[OFR2] ε-FeSi-type nickel monosilicide: electronic density of states near the Fermi level (within about 0.4 eV) = 0.347 states/eV per atom
[HSE] BeZnTe2 (#115), neutral missing zinc atom (VZn), 32 atoms per supercell, pure elements as reference (remark: doubtful: it includes the strain energy of another functional's geometry): ΔEf = 3.09 eV
[optB88-vdW] GaAl2As3 (010) surface (#31), 12.1 Å slab: theoretical VBM–CBM gap = 1.05 eV
[MS2] KLi2As (#59) (remark: doubtful: it includes the strain energy of another functional's geometry): enthalpy of formation = -0.63 eV/atom